Within rVV10, SrBi2O4 (space group R-3m) (+4.5% uniaxial strain along [11-20]) is found to have a softest optical mode frequency at q = 0 (negative if unstable) of 40.94 cm^-1.
Ti₃VSi₄ (space group No. 47) was studied in HSE, where its atomic volume equals 13.9 A^3/atom.
Nb₂RhSi₂ (space group No. 127) was studied in PET-OMat-S (machine-learned potential), where its heat of formation equals -0.68 eV per atom.
Within r2SCAN-L, ordered Al₂Sn₀.₅Si₀.₅S (space group No. 82) is found to have an atomic volume of 23.0 A^3/atom.
L12 NbRh₃ (+1.5% (110) biaxial strain) was studied in HSE (remark: without LO-TO splitting), where its ω_max(Γ) equals 238 cm^-1.
Within N12, ScSb (space group P63/mmc) (at 0.5 GPa) is found to have an electronic DOS in a window of about ±0.2 eV centered on the Fermi energy of 0.273 states/eV per atom and an average Fermi velocity of 5.250 10⁵ m/s.
GaAl₄N₂As₃ (space group No. 160) (biaxially strained by +1.5% in the (0001) plane, cell otherwise fixed) was studied in DFT-LDA, where its electronic DOS in a window of about ±0.2 eV centered on the Fermi energy equals 0.055 states/eV per atom, its strain energy Es equals 5.005 meV atom⁻¹ and its half-trace of the in-plane stress tensor (compression negative) equals 3.046 GPa.
Within MACE-MPA-0 (machine-learned potential), HfNb₂C₃ (space group No. 164) is found to have a bulk modulus K of 299 GPa.